Calculated properties

Formula  Case  Method  Remark  Residual outward E_trans of escaped HF (est., E_recoil = 3.608 eV) [eV]
SiO2(101) (α-cristobalite) with 4.9 single silanols/nm², post-modified with 4.9 HF/nm²  recoil ejection of F from the surface, kick along the outward normal to the F atom, which has no covalent bonds to the surface and lies 1.97 Å below the highest atom, 1.63 nm² cell at 0 K  r2SCAN molecular dynamics  not checked against measurements; may be off, as the trajectory didn't conserve energy well  0.28